Ba6SiGeI4 (Fdd2), (010) surface, 3.6 Å film / PW91 / ionisation energy: 1.91 eV
W$_2$S$_3$Se (Pmc2$_1$, orthorhombic), isolated sheet, 1L / PBE+D3(BJ) (remark: doubtful) / ionisation energy: 5.72 eV
Li3Sb (Fm-3m), (110) surface, 13.9 Å film / DFT (PBE) / ionisation energy: 3.87 eV [experiment: Li3Sb (α, Na3As type, P63/mmc): ionisation energy = 3.9 eV (photoemissive threshold)]
Ge$_3$Sn(10$\bar{1}$0) surface (P$\bar{3}$m1, trigonal), 14.4-Å-thick slab passivated with hydrogen / DFT (r2SCAN) / ionisation energy: 4.36 eV
scheelite-type hafnium germanate(001) surface, 10.6 Å thin film / DFT (PBE) / ionisation energy: 7.55 eV
KCsF$_2$(110) surface (P4/mmm, tetragonal), 5.7 Å thin film / r2SCAN+D3(BJ) / ionisation energy: 5.45 eV
zinc-blende SiGe(110) surface, 5.9-Å-thick slab passivated with hydrogen / DFT (PBEsol) / ionisation energy: 4.69 eV
wurtzite cadmium telluride(10$\bar{1}$0) surface (P6$_3$mc, hexagonal), 4.0 Å thin film / HSE06@PBE / ionisation energy: 5.82 eV [experiment: CdTe (phase not stated): ionisation energy = 5.78 eV (p-type, quoted as hole affinity)]
CdI2-type MgI2 (P-3m1), sheet, 4 layers / r2SCAN+D3(BJ) / ionisation energy: 6.70 eV
Ge4H, sheet / hybrid DFT (HSE06) / ionisation energy: 4.65 eV
CaAsTe$_3$ (R$\bar{3}$, rhombohedral), isolated sheet, 1L / PBE+D3(BJ) / ionisation energy: 5.51 eV
MoSTe (R3m, rhombohedral), isolated sheet, 1L / r2SCAN+D3(BJ) (remark: doubtful) / ionisation energy: 6.05 eV
Sn$_3$S$_5$Se, isolated sheet / DFT-LDA (remark: doubtful) / ionisation energy: 6.71 eV
beta-GaInO$_3$(100) surface, 12.7 Å thin film / DFT (PBEsol) / ionisation energy: 6.74 eV
orthorhombic BaCl2 (Pnma), (001) surface, 18.7 Å film / DFT (r2SCAN) / ionisation energy: 6.91 eV
thortveitite-type In2Ge2O7 (C2/m), (110) surface, 5.3 Å film / DFT (PBEsol) / ionisation energy: 7.21 eV